Formula & Symmetry & Case & Theory & Result \\
\hline
vacancy-ordered double perovskite Rb2TiCl6 & - & (111) facet, 17.7 Å slab & PBE & mean distance to the nearest neighbour 2.625 Å; distance between the film's outermost nuclei 14.62 Å; shortest distance between two atoms 2.343 Å \\
CsO & Immm, orthorhombic & (010) facet, 9.5 Å slab & r2SCAN & mean distance to the nearest neighbour 2.205 Å; distance between the film's outermost nuclei 7.736 Å; shortest distance between two atoms 1.509 Å \\
LiCu3 & I4/mmm, tetragonal & (100) facet, 9.1 Å slab & PBE & mean distance to the nearest neighbour 2.505 Å; distance between the film's outermost nuclei 7.843 Å; shortest distance between two atoms 2.439 Å \\
Zn5SSe2Te2 & R3m & (11-20) surface, 6.2 Å film & PBE & mean distance to the nearest neighbour 2.438 Å; distance between the film's outermost nuclei 4.799 Å; shortest distance between two atoms 2.285 Å \\
Pb3S2Se & P-3m1, trigonal & (11-20) facet, 6.4 Å slab & PBE & mean distance to the nearest neighbour 2.849 Å; distance between the film's outermost nuclei 4.294 Å; shortest distance between two atoms 2.763 Å \\
orthorhombic InS & Pnnm & (010) surface, 16.0 Å film & PBEsol & mean distance to the nearest neighbour 2.555 Å; distance between the film's outermost nuclei 13.31 Å; shortest distance between two atoms 2.529 Å \\
ordered In0.8Al0.2P & R3m, rhombohedral & (11-20) facet, 8.2 Å slab & PBEsol & mean distance to the nearest neighbour 2.468 Å; distance between the film's outermost nuclei 6.790 Å; shortest distance between two atoms 2.327 Å \\
ZrTe2 & P-3m1, trigonal & two-dimensional (2D) nanosheet, 4 layers thick & PBE+D3(BJ) & mean distance to the nearest neighbour 2.890 Å; height between the outermost atoms 23.39 Å; mean spacing of the layers 6.573 Å \\
Li4AgCl5 & I4/mmm, tetragonal & (100) facet, 3.7 Å slab & PBE & mean distance to the nearest neighbour 2.344 Å; distance between the film's outermost nuclei 2.314 Å; shortest distance between two atoms 2.277 Å \\
trirutile MgBi2O6 & - & (100) facet, 4.9 Å slab & r2SCAN & mean distance to the nearest neighbour 2.028 Å; distance between the film's outermost nuclei 4.559 Å; shortest distance between two atoms 1.979 Å \\
wurtzite CdS & - & (11-20) facet, 4.2 Å slab & PBE & mean distance to the nearest neighbour 2.474 Å; distance between the film's outermost nuclei 2.409 Å; shortest distance between two atoms 2.474 Å \\
ordered Mg0.25Cd0.25Zn0.5O & Amm2, orthorhombic & (010) facet, 4.0 Å slab & r2SCAN & mean distance to the nearest neighbour 1.940 Å; distance between the film's outermost nuclei 2.784 Å; shortest distance between two atoms 1.913 Å \\
WMoO4 & Cm & sheet, 2 layers & PBE+D3(BJ) & mean distance to the nearest neighbour 2.030 Å; height between the outermost atoms 7.481 Å; mean spacing of the layers 5.019 Å \\
CsTlP2S6 & Imm2, orthorhombic & (100) facet, 7.1 Å slab & PBEsol & mean distance to the nearest neighbour 2.279 Å; distance between the film's outermost nuclei 6.466 Å; shortest distance between two atoms 1.961 Å \\
L10 NiCu & P4/mmm & (101) surface, 8.0 Å film & LDA & mean distance to the nearest neighbour 2.408 Å; distance between the film's outermost nuclei 6.041 Å; shortest distance between two atoms 2.377 Å \\
C54 TiSi2 & Fddd & (001) surface, 8.5 Å film & PBEsol & mean distance to the nearest neighbour 2.498 Å; distance between the film's outermost nuclei 6.383 Å; shortest distance between two atoms 2.473 Å \\